optB86b-vdW predicts that orthorhombic SrPdMnGe2 (F222, no. 22) has an average DOS within approximately ±0.4 eV of the Fermi level of 0.574 states/eV per atom, a spin polarization near the Fermi level of 6.74 % and a largest atomic spin magnetic moment of 3.074 μ_B.
PBEsol gives Hf3Sc5In (Imm2) an average DOS within approximately ±0.4 eV of the Fermi level of 1.382 states/eV per atom, a G_VRH of 37.21 GPa, an E_VRH of 96.18 GPa, a highest phonon frequency at q = 0 for the cell used in the calculation of 210.0 cm-1, a mixing enthalpy with respect to I4/mmm Sc8In and I4/mmm Hf8In of 40.87 meV atom⁻¹ and a Poisson's ratio (Voigt–Reuss–Hill average) of 0.292.